Computed values

Q: What does DFT (PBEsol) give for a (110)-oriented slab of BaS (barium monosulfide) (film thickness ~11 Å)?
A: The a is 4.499 Å, the length of lattice vector b is 6.362 Å, the average distance from each atom to its closest neighbor is 3.071 Å and the out-of-plane distance between the outermost atoms is 8.713 Å.

Q: What does DFT (PBEsol) give for the point defect Si_Al (site 2 of 3) in AlScN2 (space group P3m1) (doped with 16.7% silicon)?
A: The a is 3.305 Å, the c-axis length is 15.50 Å, the mean dopant-site bond length (CN = 4) is 1.904 Å and the ΔV_atom/V_atom is -0.144 %.

Task: estimate the DFT (PBE) result for the point defect Ti_Hf in Hf2Li6O7 (space group C2/c) (on 1 of 4 sublattice sites).
Answer: a 10.33 Å, length of lattice vector b 5.931 Å, c-axis length 10.07 Å, mean dopant-site bond length (CN = 6) 2.014 Å and ΔV_atom/V_atom -2.864 %

Task: estimate the DFT (PBEsol) result for the point defect Al_Zn in ZnPtZr2 (space group P4mm) (doped with 12.5% aluminum).
Answer: a 3.339 Å, c-axis length 6.523 Å, mean dopant-site bond length (CN = 9) 2.809 Å and ΔV_atom/V_atom 0.370 %

Q: What does r2SCAN meta-GGA give for the point defect Al_Zn in Cd3ZnO4 (space group P-43m) (on 1 of 4 sublattice sites)?
A: The a is 4.939 Å, the mean dopant-site bond length (CN = 4) is 1.790 Å and the ΔV_atom/V_atom is -0.883 %.

Task: estimate the DFT (PBE) result for an atomically thin sheet of ZrHfSe4.
Answer: a 3.784 Å, length of lattice vector b 6.555 Å, average distance from each atom to its closest neighbor 2.690 Å, out-of-plane distance between the outermost atoms 3.159 Å and average nearest-neighbor distance around Se (CN = 3) 2.695 Å

Q: What does r²SCAN+D3(BJ) give for HfSSe (space group P-6m2)?
A: The a is 3.579 Å and the c-axis length is 12.73 Å.

Task: estimate the DFT (PBEsol) result for CrSnO4 (space group Cmmm).
Answer: a 6.501 Å, length of lattice vector b 6.535 Å, c-axis length 3.056 Å, density 6.005 g/cc, average distance from each atom to its closest neighbor 1.934 Å and average nearest-neighbor distance around Sn (CN = 6) 2.055 Å

Q: What does DFT (PBEsol) give for Bi3Cu2Au (space group P-3m1)?
A: The a is 4.434 Å and the c-axis length is 15.64 Å.

Task: estimate the DFT (PBEsol) result for YAlO3 (yttrium monoaluminate) (space group R-3c).
Answer: a 5.261 Å, c-axis length 12.61 Å, density 5.405 g/cc, average distance from each atom to its closest neighbor 1.957 Å and minimum atomic pair distance r_min 1.889 Å
Measurements on YAlO3 (orthorhombic perovskite, Pnma) find a density of 5.35 g/cm³.

Q: What does PBE+D3(BJ) give for Bi substituting for Se (site 3 of 4) in In3GaSe4 (space group P3m1) (1 in 16)?
A: The a is 3.955 Å, the c-axis length is 17.00 Å, the mean dopant-site bond length (CN = 3) is 2.933 Å and the ΔV_atom/V_atom is 1.536 %.

Q: What does DFT (PBE) give for Se substituting for Sb in Al2AsSb (space group R3m) (1 in 7)?
A: The a is 4.209 Å, the c-axis length is 20.70 Å, the mean dopant-site bond length (CN = 4) is 2.585 Å and the ΔV_atom/V_atom is -1.349 %.